Calculated properties

Si0.5Ge0.5(100)-(2×1):H surface with one H bonded to each dimer atom, recoil ejection of H from the surface, cell 1.22 nm², 0 K, highest H in the slab (1 H-Ge bond to the surface) recoiling with 3.461 eV at 25° from the outward normal, azimuth random and open, single trajectory | r²SCAN molecular dynamics | net potential-energy increase ΔE_p after 2.61 fs: 1.18 eV | net potential-energy increase ΔE_p after 5.59 fs: 2.36 eV | net potential-energy increase ΔE_p after 11.47 fs: 2.91 eV
Mo [Im-3m], Mg-C pair (Mg on Mo's site and interstitial C), 108-site supercell, 2.24 Å apart, sharing 4 host neighbours, C beside 5 Mo | RPBE on rescaled r²SCAN geometries (remark: not checked against measurements; the interaction reaches far, so further shells and periodic images may matter) | pair binding energy (positive when binding is favorable): 0.119 eV
Ru(0001) with no preadsorbed species, band of the up-and-down vibration of H bonded to three Ru (one mode per cell) at the reacting site after the step NMe2* → MeN=CH2* + H* (earlier: NMe2 is adsorbed alone), supercell cross-section 1.0 nm² | r²SCAN+rVV10 (remark: not checked against measurements; the product may have lower forms) | per-cell infrared absorption intensity for light polarized normal to the surface: 0.0 km/mol
V_N defect in the interface region of Si3N4 on Si(111), 2.4 Å deep in amorphous Si3N4 measured from interface 1, site bonded to 3 Si atoms, Fermi level at the VBM of Si, N2 molecules as reservoir | r2SCAN (remark: one site in one model; not checked against measurements) | formation energy (q = +1): 2.18 eV | formation energy (q = 0): 4.31 eV
gaseous WHCl4, name: tetrachlorohydridotungsten | G0W0@ωB97X-D3(BJ)//ωB97X-D3(BJ) (remark: not checked against measurements) | E_B of occupied level 1 (numbered from the HOMO, degenerate levels grouped): 8.4 eV | E_B of occupied level 2 (numbered from the HOMO, degenerate levels grouped): 11.0 eV | E_B of occupied level 3 (numbered from the HOMO, degenerate levels grouped): 11.3 eV | E_B of occupied level 4 (numbered from the HOMO, degenerate levels grouped): 11.7 eV | E_B of occupied level 5 (numbered from the HOMO, degenerate levels grouped): 12.0 eV | E_B of occupied level 6 (numbered from the HOMO, degenerate levels grouped): 12.8 eV
hydroxylated monoclinic HfO2(001) slab carrying 7.6 bridging OH groups per square nanometer, band of the bend of OH bonded to two Hf (the 2nd highest in wavenumber of 4 such; one mode per cell) at the reacting site after the step O-H* + MoO2Cl2 → O-MoO2Cl* + HCl, supercell cross-section 1.1 nm² | PBEsol (remark: not checked against measurements; the product may have lower forms) | per-cell infrared absorption intensity for light polarized normal to the surface: 0.2 km/mol
gas-phase ion-pair formation e⁻ + Ru(allyl)Br(CO) → Ru(allyl)(CO)⁺ + Br⁻ + e⁻ | CCSD(T)//ωB97X-D3(BJ) (remark: not checked against measurements; some of this molecule's thresholds have a large triples correction) | thermochemical onset at 0 K: 7.26 eV
aluminum nitride (AlN), Hf-Zn pair (HfAl–ZnAl), +1 charge state, S = 1/2, symmetry close to Cs | DD-PBE0 on HSE06 geometries | net spin magnetization summed over all Al sites: 0.00 electrons | net spin magnetization summed over all Hf sites: 0.00 electrons | net spin magnetization summed over all N sites: 0.95 electrons | net spin magnetization summed over all Zn sites: 0.05 electrons
[Pb(C4H3O6)(H2O)]- in aqueous media, distorted seesaw, singlet, ligand bound by 1 alcohol O, 1 alcohol OH and 1 carboxyl O, protonated at coordinated alcohol O; ligand, in any protonation state: L-tartrate | B3LYP-D4/C-PCM with no outer waters | r(Pb–O), ligand alcohol: 2.244 Å | bond distance between the lead centre and the carboxyl O donor atom: 2.477 Å | bond length between lead and the ligand's alcohol OH: 2.602 Å | Pb–OH2 bond length: 2.683 Å
diamond cubic Si [Fd-3m], Se on Si's site next to interstitial F, charge 0, spin 1/2, about Cs symmetry, nucleus: Si with 4 Si at 2.36 Å, 4.46 Å from the atom with the most spin, mean of 6 alike | r²SCAN on HSE06 geometries (remark: probably depends on the cell's size; sensitive to the k-mesh; the isotropic part lacks core polarization) | ²⁹Si isotropic hf coupling (A_xx + A_yy + A_zz)/3: -18.5 MHz | ²⁹Si dipolar hyperfine coupling T (A∥ = a_iso + 2T): -0.16 MHz
ordered Ga0.25Al0.75P [P-43m, cubic], As interstitial defect (As_i), atomically ordered alloy | DD-RSH-CAM (remark: a lower state may be missing; a further charge may be stable; this method missed its lab check) | lowest stable net charge: -1 e
ruthenium interstitial in amorphous Sc2O3, in charge state +2, mean value across supercells | r2SCAN (remark: not checked against measurements; a learned potential made the glass; an electronic state is unsure; a lower path may be missing; the glass settles at the lowest site, which raises the barrier) | barrier to diffuse 10 Å from its lowest-energy site: 3.01 eV
a-In–Ga–Zn–O with cation ratio In:Ga:Zn = 5:1:3, H atom (of a hydroxyl; nearest O at 0.977 and 2.06 Å; its O has Zn at 2.10 Å (which has 5 O), In at 2.16 Å (6 O), In at 2.23 Å (5 O)) at interstitial H (charge +1; as a hydroxyl; nearest metals Zn at 2.4 Å, Zn at 2.5 Å, Zn at 2.5 Å, In at 2.6 Å and In at 2.7 Å) | HSE06 on r²SCAN geometries (remark: such values missed their lab check, which had only other elements; a learned potential made the glass; the structure isn't a minimum in HSE06; includes a lasting rearrangement of the glass) | C_Q(²H): 0.263 MHz | EFG asymmetry parameter η: 0.02
monoclinic gallium(III) oxide, Re-for-Ga substitution (ReGa), charge +2, spin 1, on the Ga site with 6 O at a mean 2.00 Å, about C1 symmetry, nucleus: Ga with 4 O at 1.81 to 1.90 Å, 3.42 Å from the atom with the most spin | HSE06 | ⁶⁹Ga quadrupolar coupling constant C_Q: 30.9 MHz | EFG asymmetry parameter η: 0.87 | spin density integrated over the atom's Voronoi cell: 0.005 electrons | net s-electron spin within the atom's projector augmented-wave sphere: 0.002 electrons | p-orbital spin population in the atom's PAW sphere: 0.004 electrons | d-projected spin magnetization within the atom's PAW sphere: 0.001 electrons
α-cristobalite SiO2(101) with a single-silanol density of 4.9 nm⁻², band of the rock of CH3 bonded to Si (the highest in wavenumber of 3 such; 3 modes per cell) at the reacting site before the step O-SiMe3* + ZnEt2 → O-ZnEt* + SiMe3Et (earlier: SiMe3(NMe2) binds at O-H and loses NMe2 as HNMe2), supercell cross-section 1.6 nm² | r²SCAN+rVV10 | participation of the named motion in the band: 69 %
amorphous In-Zn oxide (In:Zn = 1:1), In atom (bonded to 5 O; to 6 O without the defect; 2.22 Å from the defect) at an O vacancy (charge +2; the missing O was bonded to 2 In and 2 Zn; nearest metals In at 2.1 Å, In at 2.2 Å, Zn at 2.4 Å, Zn at 2.7 Å and Zn at 3.3 Å) | r2SCAN (remark: such values missed their lab check, which had only other elements; a learned potential made the glass) | C_Q(¹¹⁵In): 211 MHz | EFG asymmetry parameter η: 0.70